Simulation summary

Within HSE06 hybrid DFT, an atomically thin sheet of TiS$_{2}$ (titanium sulfide) is found to have an E$_{vac}$ − E$_{CBM}$ of 5.51 eV. Within DFT (PBEsol), an atomically thin sheet of trigonal HfSn$_{2}$Se$_{6}$ (hafnium tin selenide) (P-31m) (layer number N = 1) is found to have an E$_{vac}$ − E$_{CBM}$ of 5.75 eV. The (001) surface of tetragonal Cs$_{2}$VF$_{4}$ (cesium vanadium fluoride) (I4/mmm) (14.6-Å-thick slab) was studied in HSE06 hybrid DFT (remark: not the ground state), where its E$_{vac}$ − E$_{CBM}$ equals 0.38 eV. The (11-20) surface of rhombohedral Bi$_{2}$Sb$_{2}$Te$_{3}$ (R-3m) (8.7-Å-thick slab) was studied in HSE06 hybrid DFT, where its E$_{vac}$ − E$_{CBM}$ equals 4.12 eV. In experiments on Bi2Te3 (R-3m), the electron affinity is 5.2 eV. An atomically thin sheet of rhombohedral Bi$_{2}$Te$_{3}$ (bismuth telluride) (R3m) (layer number N = 1) was studied in r²SCAN+D4, where its E$_{vac}$ − E$_{CBM}$ equals 4.40 eV. The (010) surface of monoclinic LaY$_{3}$S$_{6}$ (lanthanum yttrium sulfide) (P2$_{1}$/m) (4.0-Å-thick slab) was studied in r2SCAN meta-GGA, where its E$_{vac}$ − E$_{CBM}$ equals 3.34 eV. An atomically thin sheet of rhombohedral SrTl$_{2}$O$_{2}$ (strontium thallium oxide) (R-3m) (layer number N = 1) was studied in DFT-LDA, where its E$_{vac}$ − E$_{CBM}$ equals 3.16 eV. The (001) surface of tetragonal K$_{2}$UO$_{4}$ (potassium uranium oxide) (I4/mmm) (13.2-Å-thick slab) was studied in r2SCAN meta-GGA, where its E$_{vac}$ − E$_{CBM}$ equals 1.93 eV. Within r²SCAN+D4, the (11-20) surface of hexagonal LiBeAs (lithium beryllium arsenide) (P6$_{3}$mc) (3.8-Å-thick slab) is found to have an E$_{vac}$ − E$_{CBM}$ of 2.60 eV. The (010) surface of In2AlNP2 (Imm2) (9.8 Å film) was studied in DFT (PBEsol), where its E$_{vac}$ − E$_{CBM}$ equals 4.45 eV. Within HSE06 hybrid DFT, the (11-20) surface of trigonal LiLuTe$_{2}$ (lithium lutetium telluride) (P-3m1) (4.2-Å-thick slab) is found to have an E$_{vac}$ − E$_{CBM}$ of 3.62 eV. The (010) surface of orthorhombic RbSnCl$_{3}$ (rubidium tin chloride) (Amm2) (7.6-Å-thick slab) was studied in MS0 (remark: doubtful: the cells may differ in a second way, such as a distortion that only some of them made, so their differences needn't come from the stated change), where its E$_{vac}$ − E$_{CBM}$ equals 2.65 eV.